According to r²SCAN+D3(BJ), In substituting for Mg in MgTiF6 (space group Fm-3m) (1 in 4) has a net spin moment of the cell of 1 μB and a largest spin moment on one atom of 0.264 μB.
According to r²SCAN+D3(BJ)-ATM, a copper dopant on a beryllium site in SrBeF₄ (space group P2₁/c) (substitution level 1/8) has a net spin moment of the cell of 1 μB and a largest spin moment on one atom of 0.769 μB.
At the WC level, Zn substituting for Ga (site 2 of 3) in ScGa3Al3N7 (space group R3m) (16.7% Zn) (remark: doubtful: the moment doesn't fit the electron count, so bands are partly filled on this k-mesh) shows a net spin moment of the cell of 0.707 μB and a largest spin moment on one atom of 0.302 μB.
According to r2SCAN, a scandium dopant on a tin site in ilmenite-type CdSnO₃ (substitution level 1/8) has a net spin moment of the cell of 1 μB and a largest spin moment on one atom of 0.118 μB.
At the r²SCAN+rVV10 level, an yttrium dopant on a calcium site in CaSO₄ (space group P6₄22) (substitution level 1/6) shows a net spin moment of the cell of 1 μB and a largest spin moment on one atom of 0.338 μB.
At the SCAN level, a lithium dopant on a platinum site in K₃PtH₅ (space group P4/mbm) (substitution level 1/4) shows a net spin moment of the cell of 1 μB and a largest spin moment on one atom of 0.110 μB.
According to SCAN, Te substituting for Nb in ferroelectric LiNbO3 (space group R3c) (7.14% Te) has a net spin moment of the cell of 1 μB and a largest spin moment on one atom of 0.215 μB.
According to rVV10, a tungsten dopant on an antimony site in SnSb₂Te₄ (space group R3̄m) (substitution level 1/8) has a net spin moment of the cell of 3 μB and a largest spin moment on one atom of 1.757 μB.
According to LDA, a neutral O vacancy (3-fold site) in NaNiAsO4 (space group P-1) (42-atom cell) has a net spin moment of the cell of 12 μB and a largest spin moment on one atom of 1.546 μB.
According to SOGGA, a phosphorus dopant on a selenium site in PdSiS₂Se (space group C2/m) (substitution level 1/6) has a net spin moment of the cell of 0.999 μB and a largest spin moment on one atom of 0.231 μB.
According to PBEsol, a neutral Na vacancy (site 2 of 2) in Na3InCl6 (space group P-31c) (40-atom cell) has a net spin moment of the cell of 1 μB and a largest spin moment on one atom of 0.073 μB.
According to LDA, a neutral missing oxygen atom (site 3 of 3) in Ni₂P₂O₇ (space group C2/m) (33-atom simulation cell) (remark: not the ground state) has a net spin moment of the cell of 12 μB and a largest spin moment on one atom of 1.615 μB.
According to r²SCAN+D4, a neutral missing antimony atom (site 1 of 2) in Sr₂Sb₂O₇ (space group Imma) (44-atom simulation cell) has a net spin moment of the cell of 5 μB and a largest spin moment on one atom of 0.934 μB.
According to r²SCAN+D3(BJ)-ATM, a tantalum dopant on a zirconium site (site 3 of 3) in ordered Hf₀.₂₅Zr₀.₇₅S₁.₅Se₀.₅ (space group P2/m) (substitution level 1/6) (remark: doubtful: the moment doesn't fit the electron count, so bands are partly filled on this k-mesh) has a net spin moment of the cell of 0.556 μB and a largest spin moment on one atom of 0.247 μB.
According to r²SCAN+rVV10, a tin dopant on a gallium site (site 2 of 6) in Ga₆P₅Sb (space group P3m1) (substitution level 1/24) (remark: doubtful) has a net spin moment of the cell of 0.000 μB and a largest spin moment on one atom of 0.000 μB.
According to revPBE0, a vanadium dopant on a cadmium site in rock-salt CdS (space group Fm3̄m) (doped with 3.7% vanadium) has a net spin moment of the cell of 3 μB and a largest spin moment on one atom of 2.691 μB.